- Be₃K₄O₅ (#15): r2SCAN conduction-band effective mass at 3° from the a axis 0.49 m_e, electron effective mass along a direction 3° from the reciprocal axis c* 0.51 m_e, electron effective mass along b 0.58 m_e